Computed values

Compound & Space group & Case & Method & Remark & E$_{form}$ of the lowest-energy stoichiometric antisite pair [eV] \\
\hline
Ta3Si & I-4 & elements: metals & r²SCAN & - & 3.26 \\
ReAgN$_{2}$ & P$\bar{6}$m2 & elements: metals & r²SCAN & - & 10.81 \\
PaCu$_{2}$CsS$_{4}$ & C2/m & elements: metals & HSE & another defect is cheaper & 2.96 \\
Cu2BeSnS4 & I-4 & elements: metals & HSE & - & 0.57 \\
BiY$_{3}$O$_{3}$ & C2/m & elements: metals & r²SCAN & - & 5.80 \\
CoSi4 & P3121 & elements: metals & r²SCAN & - & 2.16 \\
ZnCo$_{2}$W & Fm$\bar{3}$m & elements: metals & r²SCAN & - & 1.03 \\
stannite SnHgCu$_{2}$Se$_{4}$ & I$\bar{4}$2m & - & r²SCAN & - & 0.19 \\
CrB-type NiHf & - & elements: metals & r²SCAN & - & 3.23 \\
CdInAsS & R3m & - & r²SCAN+rVV10 & - & 0.66 \\
Mo$_{3}$Si$_{4}$ & I4/mmm & elements: metals & r²SCAN & - & 3.81 \\
Hf$_{2}$N$_{2}$Te & P4$_{2}$/mmc & elements: metals & r²SCAN & another defect is cheaper & 9.42 \\